| compound | case | functional | remark | result |
|---|---|---|---|---|
| gaseous InCl2(NiPr2) | name: dichloro(diisopropylamido)indium | r2SCAN-D4//ωB97X-D3(BJ) | not checked against measurements; the ion is at best metastable | AIE 7.34 eV |
| gaseous CoH(cod) | name: (1,5-cyclooctadiene)hydridocobalt | ωB97M-V//ωB97X-D3(BJ) | not checked against measurements; a ground state's spin is unsure; spin-contaminated | AIE (cation rearranges) 6.34 eV; adiabatic electron affinity EA_ad 0.44 eV |
| gaseous SeMe(NEt2) | name: (diethylamido)(methyl)selenium | CCSD(T)//ωB97X-D3(BJ) | not checked against measurements; the ion is at best metastable | AIE 7.20 eV |
| gaseous FeEt(CO)2 | name: dicarbonyl(ethyl)iron | ωB97M-V//ωB97X-D3(BJ) | not checked against measurements | AIE 6.81 eV |